PET-OMat-S (machine-learned potential) gives Sn₂SiGe₂ (No. 160) (at p = 6 GPa) a lowest optical phonon frequency at Γ (imaginary shown as negative) of 18.67 cm⁻¹.
DFT-r2SCAN gives Au₂ThRb₂Te₄ (No. 12) (in the K₂ThAu₂Te₄ lattice) a lowest optical phonon frequency at Γ (imaginary shown as negative) of 19.25 cm⁻¹.